Computed values

The reaction Mo(CO)6 → MoC6O6(NH2)* (in which the surface's Si-N bond parts, with what it took from the surface in brackets) at a full inhibitor layer of benzotriazole (bound by benzotriazole + NH2* → C6H4N3* + NH3; 3.4 per nm²), less one molecule per cell, on amorphous Si3N4 with 4.3 NH2 and 4.3 NH per nm² (1.16 nm² cell, gas at 10 Pa) was studied in transition-state theory on rev-vdW-DF2//r2SCAN+rVV10 (remark: not checked against measurements; from a constrained structure, not a true saddle; its edge-sharing tetrahedra may be unusually reactive; one patch of a glass that a learned potential made; the slab has a lower form; with estimated vibrations), where its log10 k<sub>fwd</sub> (k<sub>fwd</sub> in s⁻¹, adsorbed reactant) at 250 °C equals -22.6.

Within transition-state theory on rev-vdW-DF2//r2SCAN+rVV10, the reaction Ru(tmm)(CO)3 → RuC7H6O3(CH3)* (in which the surface's Si-C bond parts, with what it took from the surface in brackets; Ru(tmm)(CO)3 = tricarbonyl(trimethylenemethane)ruthenium) on amorphous SiO<sub>2</sub> functionalized with 4.1 Si-CH<sub>3</sub> groups per square nanometer (surface cell area 1.45 nm², p = 10 Pa) (remark: this method missed its lab check on sticking probabilities; may include the release of crowding strain; one patch of a glass that a learned potential made; the saddle may be that of another motion; the slab may have a lower form; with estimated vibrations) is found to have a log10 k<sub>fwd</sub> (k<sub>fwd</sub> in s⁻¹, adsorbed reactant) at 250 °C of -17.6.

Within transition-state theory on rev-vdW-DF2//r2SCAN+rVV10, the reaction O-H* + HfCp(NMe2)3 → O-Hf(C5H5)(NMe2)2* + HNMe2 (HfCp(NMe2)3 = (cyclopentadienyl)tris(dimethylamido)hafnium) at a full inhibitor layer of butylphosphonic acid (bound by BuPO3H2 + OH* → PC4H10O3* + H2O; 3.3 per nm²) on OH-terminated amorphous HfO<sub>2</sub> (6.7 OH nm⁻²) (surface cell area 1.19 nm², p = 10 Pa) (remark: not checked against measurements; from a constrained structure, not a true saddle; one patch of a glass that a learned potential made; with estimated vibrations) is found to have a log10 k<sub>fwd</sub> (k<sub>fwd</sub> in s⁻¹, adsorbed reactant) at 250 °C of -39.7.

The reaction HfCl4 → HfCl3* + Cl* at a full inhibitor layer of 1,2-ethanedithiol (bound by ethanedithiol → C2H4* + 2 S* + H2; 2.0 per nm²) on W (110), bare (surface cell area 1.48 nm², p = 10 Pa) was studied in transition-state theory on optB88-vdW//r2SCAN+rVV10 (remark: not checked against measurements; an unconfirmed saddle; the inhibitors move aside, over an unknown barrier; with estimated vibrations), where its log10 k<sub>fwd</sub> (k<sub>fwd</sub> in s⁻¹, adsorbed reactant) at 250 °C equals 10.6.